{"formula": "intermetallic VMo6 (10-11)", "sg": "R-3m", "case": "11.2 Å film", "xc": "GGA-PBEsol", "DOS near EF (about ±0.2 eV) [states/eV per atom]": 0.670}
{"formula": "intermetallic Pt8Pd", "sg": "I4/mmm", "xc": "GGA-PBEsol", "DOS near EF (about ±0.2 eV) [states/eV per atom]": 1.812, "GH [GPa]": 66.03, "Young's modulus (Voigt–Reuss–Hill average) [GPa]": 183.6, "second-order elastic constant C11 [GPa]": 378.5, "second-order elastic constant C12 [GPa]": 217.0, "second-order elastic constant C13 [GPa]": 245.8}
{"formula": "intermetallic MgRh3In2 (10-10)", "sg": "P-3m1", "case": "15.5 Å film", "xc": "HSE03", "DOS near EF (about ±0.2 eV) [states/eV per atom]": 0.318}
{"formula": "Sc2MoSi2 (scandium molybdenum silicide)", "sg": "P4/mbm", "case": "(100) face, 10.0 Å film", "xc": "r²SCAN", "DOS near EF (about ±0.2 eV) [states/eV per atom]": 0.691}
{"formula": "intermetallic Hf4NbZn5 (101)", "sg": "P4/mmm", "case": "6.5 Å film", "xc": "optB88-vdW", "DOS near EF (about ±0.2 eV) [states/eV per atom]": 1.077}
{"formula": "Zr2Ge (zirconium germanide)", "case": "thin (101)-oriented layer, about 10 Å thick", "xc": "GGA-PBEsol", "DOS near EF (about ±0.2 eV) [states/eV per atom]": 0.805}
{"formula": "intermetallic Sr2PdGa10 (101)", "sg": "I4/mmm", "case": "12.9 Å film", "xc": "r²SCAN", "remark": "doubtful", "DOS near EF (about ±0.2 eV) [states/eV per atom]": 0.304}
{"formula": "intermetallic Mg2LaZn4 (100)", "sg": "I4/mmm", "case": "3.5 Å film", "xc": "GGA-PBEsol", "DOS near EF (about ±0.2 eV) [states/eV per atom]": 0.907}
{"formula": "intermetallic ZrTi2Mn", "sg": "P4/mmm", "xc": "GGA-PBEsol", "DOS near EF (about ±0.2 eV) [states/eV per atom]": 1.209, "mean Fermi velocity ⟨vF⟩ [10⁵ m/s]": 2.414, "GH [GPa]": 36.01, "Young's modulus (Voigt–Reuss–Hill average) [GPa]": 98.91, "second-order elastic constant C11 [GPa]": 250.4, "second-order elastic constant C12 [GPa]": 82.94}
{"formula": "Ti6Al2C (titanium aluminum carbide)", "sg": "Fm-3m", "xc": "LDA", "DOS near EF (about ±0.2 eV) [states/eV per atom]": 1.423, "spin polarization near the Fermi level [%]": -15.62, "maximum local spin moment [Bohr magnetons]": 0.232}
{"formula": "Sc5Ru4In", "sg": "P4/mmm", "xc": "GGA-PBEsol", "DOS near EF (about ±0.2 eV) [states/eV per atom]": 0.625}
{"formula": "intermetallic Ir3Ni", "case": "thin (100)-oriented layer, about 8 Å thick", "xc": "r²SCAN", "DOS near EF (about ±0.2 eV) [states/eV per atom]": 1.546}
{"formula": "ScCo4Sb2 (scandium cobalt antimonide)", "sg": "P4_2/mnm", "case": "(100) face, 10.9 Å film", "xc": "HSE", "DOS near EF (about ±0.2 eV) [states/eV per atom]": 0.180, "spin polarization near the Fermi level [%]": 26.41, "maximum local spin moment [Bohr magnetons]": 2.140}
{"formula": "intermetallic MnFeSn4 (100)", "sg": "I422", "case": "9.7 Å film", "xc": "HISS", "DOS near EF (about ±0.2 eV) [states/eV per atom]": 0.357, "spin polarization near the Fermi level [%]": -13.41, "maximum local spin moment [Bohr magnetons]": 4.207}
{"formula": "intermetallic Nb8Mo", "case": "thin (110)-oriented layer, about 14 Å thick, with Ti for the outermost Nb", "xc": "r²SCAN", "DOS near EF (about ±0.2 eV) [states/eV per atom]": 1.169, "spin polarization near the Fermi level [%]": 18.17, "maximum local spin moment [Bohr magnetons]": 1.051}
{"formula": "intermetallic ZrCoPt2", "case": "thin (100)-oriented layer, about 8 Å thick ({110} on the underlying tetragonal axes), with Fe for the outermost Co", "xc": "GGA-PBEsol", "DOS near EF (about ±0.2 eV) [states/eV per atom]": 0.933, "spin polarization near the Fermi level [%]": -43.11, "maximum local spin moment [Bohr magnetons]": 3.153}